Task: estimate the r²SCAN result for Y3Ir (No. 62).
Answer: volume 27.2 Å³/atom

Task: estimate the G0W0 with spin-orbit coupling result for MgHg2Cd2Se5 (No. 5).
Answer: calculated band gap 1.29 eV

Task: estimate the r²SCAN result for MnNi5 (No. 12).
Answer: bulk modulus 186 GPa

Q: What does LDA give for the (114) surface of D022 TaPd3 (I4/mmm)?
A: The work function is 4.91 eV.

Q: What does HSE06, as a correction to r2SCAN give for pyroxene-type BiGaO3(012) (against: GaAs)?
A: The ionisation energy by HSE06 is 7.03 eV and the electron affinity by HSE06 is 3.94 eV.

Q: What does r²SCAN give for MnGaAl3 (Imma)?
A: The volume is 15.8 Å³/atom.

Q: What does r²SCAN give for an interstitial S atom (S_i) in Hf3Zr6O (No. 36)?
A: The binding energy of one added S atom is 2.93 eV, the volume that one added S atom takes up is 18.1 Å³ and the change of the cell's net moment with one S atom added is 0.00 μB.

Q: What does r2SCAN+rVV10 give for Tl2HgBr8 (No. 12)?
A: The shear modulus is 6 GPa and the Young's modulus is 17 GPa.

Task: estimate the r²SCAN result for EuIn2 (No. 194).
Answer: net moment 2.34 μB/atom

Q: What does r²SCAN give for HgZn2Se3 (No. 44)?
A: The calculated band gap is 0.79 eV.

Experimentally, TiO2 (anatase, I41/amd) has a mean surface energy of 0.7 J/m².
Q: What does r2SCAN+U+rVV10 give for anatase titanium(IV) oxide(101)?
A: The surface energy is 0.89 J/m2.

Experimentally, ZnO (wurtzite, P63mc) has a band gap of 3.37 eV.
Task: estimate the an optimally tuned hybrid with spin-orbit coupling result for rock-salt ZnO (Fm-3m).
Answer: calculated band gap 3.18 eV

Q: What does r²SCAN give for Zn8Se7S (No. 216)?
A: The binding energy of a hydrogen-like donor is 22.3 meV, the orbital radius of a hydrogen-like donor is 34.3 Å and the static permittivity that screens a point charge is 9.4.

Task: estimate the r²SCAN result for Y3Fe2Ru4 (No. 2).
Answer: shear modulus 37 GPa and Young's modulus 103 GPa

Task: estimate the HSE result for LiCa3SbO6 (No. 167).
Answer: calculated band gap 5.48 eV

Q: What does r²SCAN give for SrCu2Sn2 (C2/m)?
A: The shear modulus is 34 GPa and the Young's modulus is 87 GPa.

Q: What does r²SCAN give for Sr3Ga2O6 (R3c)?
A: The shear modulus is 38 GPa and the Young's modulus is 100 GPa.

Task: estimate the r²SCAN result for Sr2BiVO6 (No. 36).
Answer: density 5.33 g/cm³, energy above competing phases -2 meV/atom and cohesive energy 5.42 eV/atom

Task: estimate the r2SCAN+rVV10 result for CdZn4Se4S (I-4).
Answer: calculated least direct gap 1.78 eV

Task: estimate the r2SCAN+rVV10 result for Y3Cu4Ge4 (No. 71).
Answer: density 6.84 g/cm³, cohesive energy 4.84 eV/atom and states at Fermi level 0.388 per eV per atom

Q: What does HSE give for BaLa7Y24O48 (No. 2) (remark: the magnetic order is undecided)?
A: The largest atomic moment is 0.41 μB and the magnetisation is 0.01 T.

Q: What does r²SCAN give for ScZr3Co2 (No. 67)?
A: The largest atomic moment is 0.90 μB, the magnetisation is 0.00 T and the size of the spin polarisation at Fermi level is 0.00 %.

Q: What does HSE give for MgZn7Se8 (No. 216)?
A: The calculated band gap is 2.49 eV.

Task: estimate the the study of a defect (r2SCAN, against HSE06's band edges) result for Ag-site Ni (Ni_Ag) in Ag2CdSiS4 (No. 121).
Answer: defect's formation energy in mid-gap, under the growth that favours it 0.83 eV

Q: What does r²SCAN give for La2Pd15Ag2 (No. 166)?
A: The volume is 17.4 Å³/atom.

Task: estimate the HSE result for potassium digermanate (No. 9).
Answer: calculated band gap 4.88 eV

Q: What does r²SCAN give for ScGa2 (No. 65)?
A: The bulk modulus is 82 GPa.

Q: What does r2SCAN+rVV10 give for Ti3Sn2O10 (No. 35)?
A: The density is 5.44 g/cm³, the energy above competing phases is 32 meV/atom and the cohesive energy is 6.12 eV/atom.

Q: What does r²SCAN give for LaGd7Ga8O24 (No. 8)?
A: The shear modulus is 90 GPa and the Young's modulus is 233 GPa.

Task: estimate the HSE result for silicon(IV) sulfide (No. 14).
Answer: calculated least direct gap 4.28 eV

Q: What does HSE give for delta′-strontium metasilicate?
A: The calculated band gap is 6.51 eV.

Q: What does r2SCAN+rVV10 give for Te2SeO7 (No. 31)?
A: The shear modulus is 20 GPa and the Young's modulus is 51 GPa.